Calculated properties

r²SCAN+D3(BJ) gives an atomically thin sheet of SnZrS3Se [Pmn21, no. 31] (1L nanosheet) (remark: doubtful) a valence band maximum below the vacuum level of 6.65 eV.

DFT-PBEsol gives GaCrV6 [Pm-3, no. 200] a mean atomic volume of 12.8 Å3/atom.